DFT results

Formula; Symmetry; System; Theory; Remark; Result
OH-terminated α-Al2O3(1-102) with 4.1 terminal OH nm⁻² and 4.1 bridging OH nm⁻²; -; band of the bend of OH bonded to Al (one mode per cell) at the reacting site before the step O-H* + SiMe3(NMe2) → O-SiMe3* + HNMe2, 1.2 nm² per periodic cell; rev-vdW-DF2; such values missed their lab check in r2SCAN+rVV10; harmonic vibrational frequency 743 1/cm
bare Mo(110); -; "band of the antisymmetric W-F stretch of F bonded to Mo and W (mixed with the Mo-F stretch of F bonded to Mo and W; one mode per cell) at the reacting site after the step WF4* → WF3* + F* (earlier: WF6 dissociates at its bond to F, then the fragment gives F to the face), 1.1 nm² cell"; PBEsol; "such values missed their lab check in r2SCAN+rVV10; the product may have lower forms"; harmonic vibrational frequency 489 1/cm
low-cristobalite SiO2(101) (single-silanol coverage: 4.9 nm⁻²); -; "band of the bend of OH bonded to Hf and Si (the lower in wavenumber of 2 such; one mode per cell) at the reacting site before the step Hf-O-H* + InMe3 → Hf-O-InMe2* + CH4 (earlier: HfCl4 binds at O-H and loses Cl as HCl, then H2O replaces the grafted group's Cl with OH, releasing HCl (three times)), 1.6 nm² per periodic cell"; r²SCAN+rVV10; "such values missed their lab check in r2SCAN+rVV10; less sure, as it couples to atoms that were held"; harmonic vibrational frequency 521 1/cm
O/Ir(111) at θ = 1/4 ML, fcc hollow sites, (2×2); -; "band of the skeletal bend at C bonded to three C and Ru (the 2nd highest in wavenumber of 4 such; one mode per cell) at the reacting site after the step Ru(EtCp)2 → C14H17Ru* + H* (Ru(EtCp)2 dissociates at a C-H bond of an ethyl's CH3), 1.0 nm² per periodic cell"; rev-vdW-DF2; "such values missed their lab check in r2SCAN+rVV10; the product may have lower forms"; harmonic vibrational frequency 638 1/cm
β-Si3N4(0001) with 6.0 NH2 and 6.0 NH per nm²; -; "gain peak (mostly the antisymmetric N-H stretch of weakly hydrogen-bonded NH2 bonded to Hf and Si; the lower in wavenumber of 2 such) in the infrared difference spectrum (after less before, reacting groups only, field normal to the surface, 20 cm-1 line width) of the step N-HfCl2(NH2)* + NH3 → N-HfCl(NH2)2* + HCl (earlier: HfCl4 binds at N-H and loses Cl as HCl, then NH3 replaces the grafted group's Cl with NH2, releasing HCl), 1.5 nm² cell"; r²SCAN+rVV10; "such values missed their lab check in r2SCAN+rVV10; the product may have lower forms"; harmonic vibrational frequency 3527 1/cm
H-terminated Si(110) (apart from the reaction site); -; "band of the Si-H stretch of SiH bonded to three Si (mixed with the As-H stretch of AsH2 bonded to Si; 3 modes per cell) at the reacting site after the step AsH3(g) → AsH2* + H* (at two bonded surface atoms (bare Si and bare Si)), 1.3 nm² per periodic cell"; r²SCAN+rVV10; the product may have lower forms; "intensity-weighted average harmonic wavenumber 2158 1/cm; ν_anh (Morse estimate) 2079 1/cm; harmonic frequency of the deuterated isotopologue (D replacing H) 1550 1/cm"
diamond-cubic Ge; No. 227; aluminum-nitrogen pair (Al_Ge–N_Ge), at the measured lattice, charge 0, C3v symmetry, local vibrational mode: the 2nd highest of 4, 2-fold degenerate; PBEsol; -; harmonic wavenumber for a supercell of 64 lattice sites with single-k-point sampling 381 1/cm
w-AlN; -; boron-yttrium pair (B_Al–Y_Al), charge 0, Cs symmetry, local vibrational mode: the 3rd highest of 3, mostly of atoms other than the defect's B, in a phonon gap; HSE06 at r²SCAN's lattice; its lab check passed, but had no case like this; harmonic frequency 604 1/cm
clean Ru(0001); -; band of the antisymmetric deformation of CH3 bonded to N (2 modes per cell) at the reacting site after the step NMe2* → NMe* + CH3* (earlier: NMe2 is adsorbed alone), 1.0 nm² per periodic cell; rev-vdW-DF2; "such values missed their lab check in r2SCAN+rVV10; the product may have lower forms"; intensity-weighted average harmonic wavenumber 1408 1/cm
InGaZnO4 (amorphous, surface OH: 6.9 nm⁻²); -; band of the scissor of SiH2 bonded to N and O (one mode per cell) at the reacting site before the step O-H* + O-SiH2(NHtBu)* → (O)2SiH2* + tBuNH2 (earlier: SiH2(NHtBu)2 binds at O-H and loses NHtBu as tBuNH2), 1.2 nm² per periodic cell; PBEsol; "such values missed their lab check in r2SCAN+rVV10; one small patch, and a learned potential made the glass"; harmonic vibrational frequency 897 1/cm
2H-MoS2; -; fluorine-nitrogen pair (F_S–N_S), 2H polytype, at the measured lattice, charge -1, Cs symmetry, local vibrational mode: the 2nd highest of 5; r2SCAN; -; "harmonic frequency 592 1/cm; harmonic wavenumber after ¹⁴N → ¹⁵N isotopic substitution at the defect N atom 573 1/cm"
hexagonal La2O3; -; germanium-oxygen pair (Ge_La–O_i), charge -1, C1 but nearly Cs symmetry, local vibrational mode: the highest of 5, mainly a stretch of Ge-O; PBEsol at r²SCAN's lattice; "its lab check passed, but had no case like this; the structure may be metastable in r2SCAN; the structure changed as it relaxed"; harmonic frequency 741 1/cm
cubic Y2O3; No. 206; germanium-nitrogen pair (Ge_Y–N_O), charge +3, C1 symmetry, local vibrational mode: the 2nd highest of 2, mainly a stretch of Ge-N; r2SCAN; "its lab check passed, but had no case like this; may lie within the host's longitudinal optical band"; "harmonic frequency 638 1/cm; harmonic wavenumber after ¹⁴N → ¹⁵N isotopic substitution at the defect N atom 627 1/cm"
ferroelectric orthorhombic HfO2; -; silicon-vacancy pair (Si_Hf–V_Hf), charge -4, C1 symmetry, local vibrational mode: the highest of 3, mainly a stretch of O-Si; r2SCAN; its lab check passed, but had no case like this; "harmonic frequency 1055 1/cm; harmonic frequency with the defect's ²⁸Si replaced by ³⁰Si 1042 1/cm; harmonic vibrational frequency with ¹⁸O substituted for ¹⁶O at an O site 1.58 Å from the defect Si atom 1021 1/cm"
wurtzite GaN; No. 186; boron-cadmium pair (B_Ga–Cd_Ga), charge -1, C1 symmetry, local vibrational mode: the 2nd highest of 7; HSE06 at r²SCAN's lattice; may lie within the host's longitudinal optical band; harmonic frequency 776 1/cm
zinc-blende AlAs; F-43m; Si on Al's site next to interstitial H, charge 0, C3v symmetry, local vibrational mode: the 2nd highest of 2, a bend or wag of H across its bond to Si, 2-fold degenerate; PBEsol at r²SCAN's lattice; -; harmonic wavenumber for a supercell of 64 lattice sites with single-k-point sampling 827 1/cm
zinc-blende InP; F-43m; P on In's site next to P on In's site, charge 0, C1 symmetry, local vibrational mode: the 2nd highest of 15 found about its light atoms; RPBE at r²SCAN's lattice; further local modes may be missing; harmonic wavenumber for a supercell of 64 lattice sites with single-k-point sampling 385 1/cm
clean Rh(111); -; "band of the Mo-F stretch of F bonded to Mo and Rh (the higher in wavenumber of 2 such; one mode per cell) at the reacting site after the step MoF6 → MoF5* + F*, 1.0 nm² per periodic cell"; rev-vdW-DF2; "such values missed their lab check in r2SCAN+rVV10; the product may have lower forms"; harmonic vibrational frequency 534 1/cm
HfSiO4; I41/amd; Al on Si's site next to Si on Hf's site, charge -2, C1 symmetry, local vibrational mode: the 2nd highest of 2, mainly a stretch of O-Al, in a phonon gap; r2SCAN; its lab check passed, but had no case like this; "harmonic frequency 825 1/cm; harmonic vibrational frequency with ¹⁸O substituted for ¹⁶O at an O site 1.73 Å from the defect Al atom 798 1/cm"
α-quartz GeO2; -; nitrogen-hydrogen pair (N_O–H_i), charge 0, C1 symmetry, local vibrational mode: the 3rd highest of 3, a bend or wag of H across its bond to N, in a phonon gap; HSE06 at r²SCAN's lattice; its lab check passed, but had no case like this; harmonic frequency 681 1/cm
zinc-blende GaAs; -; nitrogen-zinc pair (N_As–Zn_Ga), charge -1, C3v symmetry, local vibrational mode: the highest of 2, 2-fold degenerate; r2SCAN; -; "harmonic frequency 492 1/cm; harmonic wavenumber for a supercell of 64 lattice sites with single-k-point sampling 498 1/cm; harmonic wavenumber after ¹⁴N → ¹⁵N isotopic substitution at the defect N atom 477 1/cm"
bixbyite In2O3; Ia-3; Si on In's site next to Si on In's site, charge +2, C1 symmetry, local vibrational mode: the 3rd highest of 8 found about its light atoms; HSE06 at r²SCAN's lattice; "its lab check passed, but had no case like this; further local modes may be missing"; harmonic frequency 806 1/cm
zincite (ZnO); -; silver-aluminum pair (Ag_Zn–Al_Zn), charge 0, C1 symmetry, local vibrational mode: the 3rd highest of 8; HSE06 at r²SCAN's lattice; its lab check passed, but had no case like this; harmonic frequency 685 1/cm
cubic ZnSe; -; lithium-lithium pair (Li_Zn–Li_Zn), charge 0, Cs symmetry, local vibrational mode: the highest of 4; PBEsol at r²SCAN's lattice; -; harmonic wavenumber for a supercell of 64 lattice sites with single-k-point sampling 483 1/cm
Si0.5Ge0.5(100), with OH on each dimer's Si and H on its Ge, on alternate sides of the row; -; "band of the antisymmetric Si-C stretch of CH3 bonded to Si (mixed with the rock of CH3 bonded to Si; 2 modes per cell) at the reacting site after the step O-H* + SiMe3(NMe2) → O-SiMe3* + HNMe2, 1.2 nm² cell"; PBEsol; "one random arrangement of the alloy; the product may have lower forms"; intensity-weighted average harmonic wavenumber 680 1/cm
rhombohedral perovskite LaAlO3; -; nitrogen-vacancy pair (N_O–V_La), charge +1, C1 symmetry, local vibrational mode: the highest of 2 found about its light atoms; r2SCAN; its lab check passed, but had no case like this; "harmonic frequency 1045 1/cm; harmonic wavenumber after ¹⁴N → ¹⁵N isotopic substitution at the defect N atom 1024 1/cm"
β-Ga2O3; C2/m; C on O's site next to C on O's site, charge +1, at a 3-fold site of O, Ci symmetry, local vibrational mode: the only one, mainly a stretch of C-C; HSE06 at r²SCAN's lattice; its lab check passed, but had no case like this; harmonic frequency 1695 1/cm